Compound	Case	Theory	Remark	Result
hydroxylated monoclinic HfO2(-111), with 2.3 terminal OH and 2.3 bridging OH per nm²	reaction Mo(CO)6 → MoC6O6* (in which the surface's O-H bond parts), 1.31 nm² cell, gas at 10 Pa	transition-state theory on rev-vdW-DF2//r²SCAN+rVV10	this method missed its lab check on sticking probabilities; the product can fall back, so it assumes a further step that takes 1 s	log10 of the net rate per site in s⁻¹, ignoring competing reactions (150 °C) -7.5; log10 of the net rate per site in s⁻¹, ignoring competing reactions (250 °C) -9.0; log10 of the net rate per site in s⁻¹, ignoring competing reactions (350 °C) -9.9; log10 of the net rate per site in s⁻¹, ignoring competing reactions (450 °C) -10.6
bare W(110)	reaction HfI4 → HfI3* + I* at a full inhibitor layer of bis(dimethylamino)dimethylsilane (bound by SiMe2(NMe2)2 → SiC4H12N* + C2H6N*; 1.3 per nm²), 1.48 nm² cell, gas at 10 Pa	transition-state theory on optB88-vdW//r²SCAN+rVV10	not checked against measurements; from a constrained structure, not a true saddle; the inhibitors move aside, over an unknown barrier; the rate leaves out the wait in a deeper state, so may be far too fast; the top may be a constrained point on the way into the layer; with estimated vibrations	log10 of the net rate per site in s⁻¹, ignoring competing reactions (250 °C) -10.1